{"compound": "Pca2_1 ZrO2 (010) slab in vacuum (6 cation layers)", "system": "polar axis c, 2×1 cell, bare, doped with 2 Y for Zr and 1 O vacancy per 54 Å² cell, dopants in the outermost cation layer", "method": "PBEsol on r2SCAN+rVV10 geometries", "remark": "the same calculation in r2SCAN+rVV10 missed its lab check; the doped film is only metastable with the dopants in the middle; includes a rearrangement of a face with the dopants in the middle", "energy change on moving Y from the middle of the film to this layer (negative if favorable) [eV per Y]": 0.179}